VCoSi in F-43m (temperature: 300, bands: hse06, carriers: holes, doping: 19) was studied in perturbation theory (r2SCAN), where its ε∞ (AMSET input) equals 24.4.